Computed values

When RbIn3Br6 (space group P21/c, #14) is calculated with r2SCAN+rVV10, the nearest neighbours (In–Br) is 2.68 Å and the nearest neighbours (Rb–Br) is 3.35 Å.